Simulation summary

A neutral As atom on Si's site in clean Si(001)-2×1, strained by −1.5% in its plane (A_cell = 2.29 nm²) was studied in HSE06-D3(BJ)//r2SCAN+rVV10 (remark: a carrier lies partly on the slab's underside; its electronic state is in doubt; its k-points omit Γ, so the gap may be too wide), where its calculated E_g,slab (with surface states) for As in the sixth layer equals 0.20 eV, its highest occupied level of the slab (with As in the sixth atomic layer, relative to vacuum) equals -4.70 eV, its lowest unoccupied level of the slab (with As in the sixth atomic layer, relative to vacuum) equals -4.51 eV, its calculated gap of the thin slab with its surface states (with As in the ninth atomic layer) equals 0.18 eV, its highest occupied level of the slab (with As in the ninth atomic layer, relative to vacuum) equals -4.70 eV and its lowest unoccupied level of the slab (with As in the ninth atomic layer, relative to vacuum) equals -4.52 eV.
Within r2SCAN+rVV10, the etch step (*Ge)GeBr3 + HBr(g) → *GeH + GeBr4(g) (HBr breaking the last Ge-Ge back bond; once the site has reacted with 2 Br2) on Br-terminated Ge(100)-(2×1) (one Br per dimer atom) (A_cell = 1.28 nm²) (remark: includes the strain of a crowded layer; its k-points omit Γ, so the gap may be too wide) is found to have a calculated pre-reaction bandgap of the thin slab with surface states of 1.09 eV.
The etch step (*C)2SiH2 + H(g) → (*C)SiH3 + *C• (H• breaking the Si-C back bond, from the Si side; once the site has reacted with 1 H2) on 4H-SiC(0001), with one H on each top Si atom (0.98 nm² cell) was studied in HSE06-D3(BJ)//r2SCAN+rVV10 (remark: on the hexagonally stacked one of this polytype's two terraces), where its calculated electronic gap of the thin slab model with surface-bound products, counting surface states equals 2.31 eV.
The etch step (*O)SiF3 + HF(g) + HF(g) → *OH + HF(g) + SiF4(g) (HF breaking the last Si-O back bond, with a second HF as the proton's relay; once the site has reacted with 2 HF) on a-SiO2 with 4.1 F atoms/nm² (at the silicon atom originally bound to fluorine at 1.56, 1.57 and 1.57 Å and to oxygen at 1.60 Å, with the 1.60 Å bond being cleaved, 1.45 nm² slab model) was studied in HSE06-D3(BJ)//r2SCAN+rVV10 (remark: one edge is a state of the slab's back; one patch of a glass that a learned potential made; one site of one small amorphous model; the surface is metastable, as it has a lower form), where its calculated pre-reaction bandgap of the thin slab with surface states equals 7.71 eV, its E_HOMO (slab, before reaction, vs. vacuum) equals -9.67 eV, its position of the slab's lowest empty level prior to reaction, with the vacuum level set to zero equals -1.96 eV, its calculated energy gap E_g of the thin slab with its surface states at the transition state equals 7.68 eV, its calculated thin-slab band gap including surface states after the reaction step and removal of any gaseous product equals 7.60 eV and its top of the slab's occupied states relative to vacuum at the end of the step, with any evolved gas removed equals -9.43 eV.
Within HSE06-D3(BJ)//r2SCAN+rVV10, the etch step (*Si)2(*SiH)CH + F2(g) → (*Si)(*SiH)CHF + *SiF (F2 breaking the C-Si back bond; C in place of the reacting Si atom) on H-terminated Si(100)-(2×1) (one H per dimer atom) (A_cell = 1.18 nm²) (remark: its k-points omit Γ, so the gap may be too wide) is found to have a calculated pre-reaction bandgap of the thin slab with surface states of 2.08 eV, an E_HOMO (slab, before reaction, vs. vacuum) of -5.45 eV, a position of the slab's lowest empty level prior to reaction, with the vacuum level set to zero of -3.37 eV, a calculated thin-slab band gap including surface states after the reaction step and removal of any gaseous product of 2.28 eV, a top of the slab's occupied states relative to vacuum at the end of the step, with any evolved gas removed of -5.75 eV and an E_LUMO − E_vac of the slab (after the step, any gaseous product desorbed) of -3.47 eV.
Within HSE06-D3(BJ)//r2SCAN+rVV10, the etch step CF4(g) → CF3 (on 1 O) + F (on 1 Ge) (CF4 breaking its C-F bond) on rutile-structured GeO2 (110) surface without adsorbates (A_cell = 1.07 nm²) (remark: sensitive to the slab's thickness) is found to have a calculated pre-reaction bandgap of the thin slab with surface states of 3.49 eV, an E_HOMO (slab, before reaction, vs. vacuum) of -9.17 eV, a position of the slab's lowest empty level prior to reaction, with the vacuum level set to zero of -5.68 eV, a calculated energy gap E_g of the thin slab with its surface states at the transition state of 2.49 eV and a calculated electronic gap of the thin slab model with surface-bound products, counting surface states of 3.54 eV.
Within HSE06-D3(BJ)//r2SCAN+rVV10, the etch step (*N)2(*NH)SiF + COF2(g) → (*N)2SiF2 + *NH(COF) (COF2 breaking the Si-N back bond (to *NH)) on β-phase Si3N4 (0001) surface functionalized with fluorine at 6.0 atoms/nm² and NH at 6.0 groups/nm² (A_cell = 1.50 nm²) (remark: one edge is a state of the slab's back) is found to have a calculated pre-reaction bandgap of the thin slab with surface states of 4.98 eV, an E_HOMO (slab, before reaction, vs. vacuum) of -6.93 eV, a position of the slab's lowest empty level prior to reaction, with the vacuum level set to zero of -1.95 eV, a calculated energy gap E_g of the thin slab with its surface states at the transition state of 4.97 eV and a calculated electronic gap of the thin slab model with surface-bound products, counting surface states of 4.98 eV.
Within r2SCAN+rVV10, the etch step (*Ge)(*Si)SiCl2 + HCl(g) → (*Ge)SiCl3 + *SiH (HCl breaking the Si-Si back bond; once the site has reacted with 1 HCl) on Si0.5Ge0.5(100)-2×1 with one Cl saturating the dangling bond of each dimer atom (A_cell = 1.22 nm²) (remark: includes the strain of a crowded layer; its k-points omit Γ, so the gap may be too wide; one random arrangement of the alloy; other bonds change too) is found to have a calculated electronic gap of the thin slab model with surface-bound products, counting surface states of 1.67 eV.